{"compound": "monoclinic HfO₂(001) film with Ti₃AlC(001) top and bottom electrodes", "system": "C atom (bonded to 5 Ti at 2.00 to 2.11 Å; 2.0 Å from the defect's centre; 2.2 Å into the electrode from the electrode's other outer plane) at a Ti vacancy (4.1 Å into the electrode from the electrode's outer plane) in a stack", "method": "LAK ΔSCF on r2SCAN geometries", "remark": "atoms' shifts narrowly missed their lab check; one small model of the interface; the stack's own moments are left out", "C 1s chemical shift relative to the same atom in the absence of the defect [eV]": -0.45}
{"compound": "the reaction (CH3)3CNH2* → CH3C(CH2)(CH3)NH2* + H* on Ru(0001) precovered with 1.3 dmpd per nm²", "system": "1.59 nm² cell, dmpd: 2,4-dimethylpentadienyl", "method": "harmonic transition-state theory on optB88-vdW//rev-vdW-DF2", "remark": "the same calculation in rev-vdW-DF2 missed its lab check on clean surfaces' barriers; any barrier to entering the layer is left out; may be too fast, as any rise to the separated fragments isn't counted", "log10 of the reactive sticking coefficient at 300 °C, neglecting site blocking by the layer": -0.1}
{"compound": "the gas-phase dissociation BCl2(NiPr2) → BCl(NiPr2) + Cl", "method": "PBE0-D3(BJ)//ωB97X-D3(BJ)", "remark": "not checked against measurements", "BDE(0 K) [eV]": 4.96}
{"compound": "bare GaP(110)", "system": "reaction In(CH3)3(g) → In(CH3)2* + CH3* (dissociative adsorption; In(CH3)2 goes to the P atom and CH3 to the Ga atom) at two bonded surface atoms (bare Ga and bare P), simulation box cross-sectional area: 1.25 nm2", "method": "r2SCAN+rVV10", "remark": "charges from the smooth valence density", "Σq_Bader over the gas-derived atoms, products adsorbed [e]": 0.06}
{"compound": "amorphous oxide of Ga and Zn in the atomic ratio 1:1", "system": "O atom (neighbours Ga at 1.80 Å (which has 4 O), Zn at 1.93 Å (4 O), Zn at 1.93 Å (4 O); 3.3 Å from the defect) at an O vacancy holding one H (charge -1; as H on metal; the missing O was bonded to 2 Ga and 1 Zn; nearest metals Ga at 1.9 Å, Zn at 2.1 Å, Ga at 2.6 Å, Zn at 3.0 Å and Zn at 3.1 Å)", "method": "HSE06 on r2SCAN geometries", "remark": "such values missed their lab check; a learned potential made the glass; metals trap two of the electrons", "nuclear quadrupole coupling constant C_Q of ¹⁷O [MHz]": -5.34, "η (EFG)": 0.68}
{"compound": "SiH₃Cl* → SiH₃* + Cl* over Si-terminated CoSi₂(111) in the presence of 1.8 PF₃ per nm²", "system": "slab area 1.12 × 10⁻¹⁴ cm² per cell", "method": "harmonic transition-state theory on RPBE//rev-vdW-DF2", "log10 of the site-normalized backward rate constant in s⁻¹ at unit coverages, 300 °C": 1.2, "log10 of the reactive sticking coefficient at 300 °C, neglecting site blocking by the layer": -12.9}
{"compound": "4H-SiC", "space_group": "P63mc", "system": "Al on C's site, 4H polytype, hexagonal (h) C site, charge +4, 1 unpaired electron, Al relaxed off the site, like an interstitial beside a vacancy, no free-carrier scattering, 1e20 defects/cm³", "method": "r2SCAN + T-matrix and Boltzmann transport", "remark": "this method missed its lab check on dopants that give free carriers; the defect's scattering is probably a little low; leaves out scattering by the defect's spin or reorientation; rough, as its electronic state depends on the k-points", "mean phonon scattering rate at 2 THz due solely to defect-induced IFC changes [ns⁻¹]": 2.0, "mean phonon scattering rate at 3 THz due solely to defect-induced IFC changes [ns⁻¹]": 15, "mean phonon scattering rate at 4 THz due solely to defect-induced IFC changes [ns⁻¹]": 85, "mean phonon scattering rate at 6 THz due solely to defect-induced IFC changes [ns⁻¹]": 360, "mean phonon scattering rate at 8 THz due solely to defect-induced IFC changes [ns⁻¹]": 190, "mean phonon scattering rate at 12 THz due solely to defect-induced IFC changes [ns⁻¹]": 200}
{"compound": "clean Mo(110) surface", "system": "N atom (bonded to 3 C and Al) of intact adsorbed AlH3(NMe3), coverage 0.89 × 10¹⁴ cm⁻²", "method": "r2SCAN+rVV10", "remark": "at best metastable, as a reacted form is lower", "r(N-C) [Å]": 1.48, "r(N-Al) [Å]": 1.99, "Δz above the uppermost heavy atom of the adsorbate-free surface [Å]": 4.0}
{"compound": "α-cristobalite SiO₂(101) with OSiMe3 and OH coverages of 2.4 and 2.4 nm⁻²", "system": "S atom (in F3S; bonded to 3 F, and to C of the surface) of reacted SF4 (split into CH3F3S (with CH3 from the slab, with no bond to the surface) and F (on Si)), coverage 0.61 × 10¹⁴ cm⁻²", "method": "HSE06 ΔSCF on r2SCAN+rVV10 geometries", "remark": "its lab check passed, but had no case like this; one of several forms of this termination; other products may be lower", "S 2p3/2 core-level binding energy (CLBE, from the surface's pre-adsorption vacuum level, aligned to one measured peak) [eV]": 173.62}
{"compound": "monoclinic hafnia", "system": "Si_Hf–Cuᵢ, charge +2, spin 1/2, about C1 symmetry, nucleus: Hf with 7 O at 2.08 to 2.21 Å and 1 Cu at 2.74 Å, 2.74 Å from the atom with the most spin", "method": "HSE", "remark": "hardly checked against measurements for such a metal; the isotropic part lacks core polarization", "A_iso(¹⁷⁷Hf) [MHz]": -3.59, "¹⁷⁷Hf anisotropic hyperfine parameter b (A∥ = a + 2b) [MHz]": -0.16}
{"compound": "amorphous oxide of In and Ga in the atomic ratio 3:1", "system": "In atom (bonded to 6 O; 2.92 Å from the defect) at interstitial H (charge -1; as H on metal; nearest metals In at 1.8 Å, Ga at 2.1 Å, In at 2.7 Å, In at 2.9 Å and In at 3.3 Å)", "method": "r²SCAN", "remark": "such values missed their lab check, which had only other elements; a learned potential made the glass; usually not the lowest form at this charge; the sign means little, as η is near 1", "¹¹⁵In NQCC (C_Q) [MHz]": -167, "η (EFG)": 0.94}
{"compound": "Si0.5Ge0.5(100)-(2×1), with one Cl on each dimer atom", "system": "etch step (*Si)SiCl3 + HCl(g) → *SiH + SiCl4(g) (HCl breaking the last Si-Si back bond; once the site has reacted with 2 HCl), at the Si that starts bonded to Cl at 2.04, Cl at 2.04, Cl at 2.04 and Si at 2.38 Å, whose 2.38 Å bond breaks, 1.22 nm² cell", "method": "HSE06-D3(BJ)//r2SCAN+rVV10", "remark": "includes the strain of a crowded layer; its k-points omit Γ, so the gap may be too wide; may include the relief of strain in an etched pit; one random arrangement of the alloy", "theoretical Eg (thin slab with surface states, after the step, any gaseous product desorbed) [eV]": 2.08, "highest occupied orbital energy ε_HOMO of the slab relative to E_vac (post-step, any volatile product removed) [eV]": -6.58, "position of the slab's lowest empty electronic level after the step and loss of any gaseous product (vacuum level set to zero) [eV]": -4.50}